Simulation summary

HSE06 + Boltzmann transport with a constant mean free path predicts that ZrPd2 (I4/mmm) (r2SCAN structure) (remark: the same calculation in r2SCAN missed its lab check; the lattice has imaginary phonons at 295 K in one or more functionals; the mean Hall coefficient's sign depends on the scattering that is assumed; so anisotropic that a polycrystal's value can lie far from the mean) has a weak-field ordinary Hall coefficient at 295 K with the magnetic field along the a axis of -1.80 ×10⁻¹⁰ m³/C, a normal Hall coefficient at 295 K in a weak magnetic field parallel to c (negative for n-type conduction) of 2.93 ×10⁻¹⁰ m³/C and an ordinary RH at 295 K (low-field limit, directional average, negative if electron-like) of -0.220 ×10⁻¹⁰ m³/C.